r2SCAN+rVV10 run on Si2H6 adsorbed on bare rutile-phase TiO2(110), intact molecule, surface coverage 0.87 nm^-2 (remark: at best metastable, as a reacted form is lower in r2SCAN+rVV10) finished: ΔE_vac on adsorption = -0.58 eV